| Crystal | Symmetry | System | Theory | Average nearest-neighbor distance [Å] | Pd-site bond length averaged over the 12 nearest neighbours [Å] |
|---|---|---|---|---|---|
| tetragonal Fe3PtPd | P4mm | on the lattice of Fe3PtNi | PBEsol | 2.511 | 2.601 |